a TiTa₃Si₂(100) slab (No. 22) was studied in r²SCAN, where its γ_surf equals 2.67 J/m2. a Ba₂La₃Pd₉P₇(202̄1) slab (No. 174) was studied in r2SCAN+rVV10, where its γ_surf equals 1.12 J/m2. a Lu₂Hf₃(001) slab (No. 10) was studied in r²SCAN, where its γ_surf equals 1.11 J/m2. The (10-13) surface of Ti3O (P6222) was studied in r²SCAN, where its γ_surf equals 2.17 J/m2. The (10-10) surface of TiPd3 (P63/mmc) was studied in r²SCAN, where its γ_surf equals 1.77 J/m2. Within r²SCAN, the (01-12) surface of Cs4NaSnWO3F9 (R3m) is found to have a γ_surf of 0.22 J/m2. a Sc₇Pd₃₉BeSn₈Si(010) slab (No. 44) was studied in GGA-PBEsol, where its γ_surf equals 1.49 J/m2. Within r²SCAN, a Cr₂Si₉C₉P₄(0001) slab (No. 160) (spin-unpolarized) (remark: may be polar) is found to have a γ_surf of 2.73 J/m2. Within r²SCAN, the (100) surface of NaBaSnTaO6 (F-43m) (remark: may be polar) is found to have a γ_surf of 1.25 J/m2. Within r²SCAN, a K₃GdBr₆(100) slab (No. 14) is found to have a γ_surf of 0.18 J/m2. Within r2SCAN+U, a WMoO₆(101̄) slab (No. 14) (remark: perhaps lowered by a distortion) is found to have a γ_surf of 0.53 J/m2. The (0001) surface of RbDyTe2 (R-3m) was studied in r²SCAN, where its γ_surf equals 0.41 J/m2. a HgInGaSe₂S₂(100) slab (No. 5) was studied in r²SCAN, where its γ_surf equals 0.39 J/m2. Within r²SCAN, the (11-20) surface of ScWN3 (R3c) is found to have a γ_surf of 1.65 J/m2. a SnTe₃(311̄) slab (No. 4) was studied in r²SCAN (remark: perhaps lowered by a distortion), where its γ_surf equals 0.18 J/m2. an In₂TiO₅(010) slab (No. 63) was studied in r²SCAN, where its γ_surf equals 1.09 J/m2. Within r2SCAN+rVV10, a TlInCl₂(100) slab (No. 225) (remark: perhaps lowered by a distortion) is found to have a γ_surf of 0.28 J/m2. Within r²SCAN, the (11-1) surface of Sc8C5 (C2/m) is found to have a γ_surf of 1.31 J/m2. Within r²SCAN, a ScNi₃(010) slab (No. 63) is found to have a γ_surf of 2.00 J/m2. Within r²SCAN, a Ti₂Ni₄AlGe(112) slab (No. 123) (spin-unpolarized) is found to have a γ_surf of 1.83 J/m2. Within r²SCAN, the (210) surface of cubic perovskite SrNbO3 (Pm-3m) is found to have a γ_surf of 1.41 J/m2. Within r²SCAN, a SrTbIr₄(0001) slab (No. 166) is found to have a γ_surf of 1.27 J/m2. a La₂SiON₂Cl₂(101) slab (No. 82) was studied in r²SCAN (remark: may be polar), where its γ_surf equals 1.24 J/m2. The (110) surface of LuZnGaO4 (P4122) was studied in r²SCAN, where its γ_surf equals 1.12 J/m2.